Calculated properties

- a-La–Al–O (20 at.% La, 20 at.% Al and 60 at.% O), oxygen vacancy ($\mathrm{V_{O}}$), avg. over sites, E$_{F}$ = 0 at the VBM, O$_{2}$ molecule reference: r2SCAN (remark: the same calculation in HSE06 failed its lab check; a learned potential made the glass) formation energy of the +2 charge state 0.66 eV, formation energy of the +1 charge state 3.47 eV, formation energy of the 0 charge state 6.32 eV, formation energy of the -1 charge state 10.25 eV, formation energy of the -2 charge state 14.42 eV
- amorphous Sn51Ga39Zn10 oxide: r²SCAN+rVV10 (remark: a learned potential made the glass) Born effective charge averaged over Ga atoms 3.03 e, Born effective charge averaged over O atoms -2.03 e, Born effective charge averaged over Sn atoms 4.03 e, Born effective charge averaged over Zn atoms 2.25 e
- a-HfSiO$_{x}$N$_{y}$ (Hf:Si = 60:40, O:N = 50:50): r²SCAN+rVV10 (remark: a learned potential made the glass; this method failed its lab check; its conductivities tend to be low) 100 K thermal conductivity by the Allen-Feldman (AF) method 0.315 W/m·K, 150 K thermal conductivity by the Allen-Feldman (AF) method 0.435 W/m·K, 200 K thermal conductivity by the Allen-Feldman (AF) method 0.530 W/m·K, 250 K thermal conductivity by the Allen-Feldman (AF) method 0.605 W/m·K, 400 K thermal conductivity by the Allen-Feldman (AF) method 0.738 W/m·K, 500 K thermal conductivity by the Allen-Feldman (AF) method 0.784 W/m·K
- a-AlHfSiO$_{x}$N$_{y}$ (Al:Hf:Si = 60:28:12, O:N = 56:44): r²SCAN+rVV10 (remark: a learned potential made the glass) harmonic specific heat at 100 K 0.144 J g⁻¹ K⁻¹, harmonic specific heat at 150 K 0.237 J g⁻¹ K⁻¹, harmonic specific heat at 200 K 0.318 J g⁻¹ K⁻¹, harmonic specific heat at 250 K 0.385 J g⁻¹ K⁻¹, harmonic specific heat at 300 K 0.438 J g⁻¹ K⁻¹, harmonic specific heat at 400 K 0.511 J g⁻¹ K⁻¹
- a-Si–B–N (29 at.% Si, 35 at.% B and 36 at.% N, density 2.561 g/cm³): r²SCAN+rVV10 (remark: a learned potential made the glass) harmonic specific heat at 500 K 1.09 J g⁻¹ K⁻¹, harmonic specific heat at 600 K 1.18 J g⁻¹ K⁻¹
- a-Si$_{0.58}$Al$_{0.23}$Mg$_{0.19}$O$_{1.695}$: a learned potential density ρ 2.461 g cm⁻³, number density n 73.638 atoms/nm³, mean coordination of the cations 4.184
- Mg$_{0.7}$Cu$_{0.285}$Au$_{0.015}$ amorphous alloy: r2SCAN (remark: a learned potential made the glass; not converged) absolute thermoelectric power at 300 K 9.7 μV/K
- W$_{0.64}$Y$_{0.36}$ amorphous alloy: r2SCAN (remark: a learned potential made the glass; the alloy has partly unmixed) harmonic specific heat at 500 K 0.165 J g⁻¹ K⁻¹, harmonic specific heat at 600 K 0.165 J g⁻¹ K⁻¹